DFT results

compound; theory; energy from the start [eV]
Si: the Si(001) surface with 3 Ge added, structure f3ae3c; PBEsol; 0.04